First-principles data

| Formula | Case | Method | Remark | Mean length of the bonds involved in the stretch [Å] | Longitudinal interatomic force constant (Cartesian IFC) of the bond [eV/Å²] | H···O hydrogen bond distance [Å] |
|---|---|---|---|---|---|---|
| hydroxylated α-cristobalite SiO2(101) (single silanols, 4.9 OH/nm²) | band of the O-H stretch of hydrogen-bonded OH bonded to Al and Si (one mode per cell) at the reacting site after the step O-SiMe3* + AlCl3 → O-AlCl2* + SiMe3Cl (earlier: SiMe3(NMe2) binds at O-H and loses NMe2 as HNMe2), 1.6 nm² supercell | r2SCAN+rVV10 | the product may have lower forms | 0.989 | 38.4 | 2.01 |